Simulation summary

Task: estimate the r²SCAN+rVV10 result for SrHgNpBr6 in P312.
Answer: heat of formation -1.62 eV/atom

Q: What does r²SCAN+rVV10 give for C₁₂H₂₁BrO₃ in P1̄?
A: The heat of formation is -0.30 eV/atom.

Task: estimate the r2SCAN result for Hf2ZrCo2 in P4/mbm.
Answer: heat of formation -0.15 eV/atom

Task: estimate the r2SCAN result for Rh₁₂Sr₂Ge₇ in P6̄.
Answer: heat of formation -0.64 eV/atom

Task: estimate the r²SCAN+rVV10 result for AuAgI₂Cl₂ in C2/c.
Answer: heat of formation -0.36 eV/atom

Task: estimate the r2SCAN result for EuLi₂GeSe₄ in I4̄2m.
Answer: heat of formation -1.28 eV/atom

Task: estimate the r2SCAN result for SnNbFe₂ in Fm3̄m.
Answer: heat of formation -0.02 eV/atom

Q: What does r²SCAN+rVV10 give for Sr₄Li₃CsCl₁₂ in Im3̄?
A: The heat of formation is -2.55 eV/atom.

Task: estimate the r2SCAN result for MgHfCoNi in F-43m.
Answer: heat of formation -0.25 eV/atom

Task: estimate the r²SCAN+rVV10 result for YAgRbCl₆ in C2.
Answer: heat of formation -1.89 eV/atom

Task: estimate the r2SCAN result for NpPbCsO₆ in Imma.
Answer: heat of formation -2.01 eV/atom

Task: estimate the r2SCAN result for Zr₅Mg in Cmmm.
Answer: heat of formation 0.05 eV/atom

Q: What does r2SCAN give for AlZn₂Mg₅ in P6₃/mmc?
A: The heat of formation is 0.02 eV/atom.

Task: estimate the r2SCAN result for Pd₄TiZrHfP₄ in Pm.
Answer: heat of formation -0.99 eV/atom

Q: What does r²SCAN+rVV10 give for UP2S7 in Fddd?
A: The heat of formation is -0.75 eV/atom.

Q: What does r²SCAN+rVV10 give for UTlSe₂Cl in P2₁/m?
A: The heat of formation is -1.38 eV/atom.

Q: What does r2SCAN give for Al₂W₃V₃ in Pmm2?
A: The heat of formation is -0.15 eV/atom.

Q: What does r2SCAN give for Ga₂Cu₉Sc in R3̄m?
A: The heat of formation is -0.07 eV/atom.

Q: What does r2SCAN give for beta-zinc metaphosphate?
A: The heat of formation is -2.20 eV/atom.
Experiment gives ZnP2O6 (phase not stated) a formation enthalpy of -497.9 kcal/mol (single crystal, 298.15 K).

Task: estimate the r²SCAN+U result for NiBiSr₂O₆ in P2₁/c.
Answer: heat of formation -1.94 eV/atom

Q: What does r²SCAN+rVV10 give for C14H14OSe in P-1?
A: The heat of formation is -0.08 eV/atom.

Task: estimate the r2SCAN result for ScMo2Al4 in I4/mmm.
Answer: heat of formation -0.40 eV/atom

Q: What does r²SCAN+rVV10 give for NbInCl₆ in C2/m?
A: The heat of formation is -1.44 eV/atom.

Q: What does r2SCAN give for Ba6AgP in P-31c?
A: The heat of formation is -0.41 eV/atom.

Task: estimate the r2SCAN result for Sn₂PdLa₂ in C2/m.
Answer: heat of formation -0.94 eV/atom

Task: estimate the r2SCAN result for ErKP₄O₁₂ in P2₁.
Answer: heat of formation -2.67 eV/atom

Q: What does r²SCAN+rVV10 give for U₂AuK₂Se₆ in C2/m?
A: The heat of formation is -1.23 eV/atom.

Q: What does r²SCAN+U give for Fe₇MnSr₈O₂₄ in Pm3̄m?
A: The heat of formation is -2.27 eV/atom.

Q: What does r2SCAN give for Rh₂YBa₃O₉ in P3̄m1?
A: The heat of formation is -2.32 eV/atom.

Q: What does r2SCAN give for Mn2Ni5Si in Pbam?
A: The heat of formation is -0.35 eV/atom.

Task: estimate the r2SCAN result for Ag₅Cu₂ in C2/m.
Answer: heat of formation 0.06 eV/atom

Q: What does r2SCAN give for Ru₄ZrSc₅ in P4/mmm?
A: The heat of formation is -0.47 eV/atom.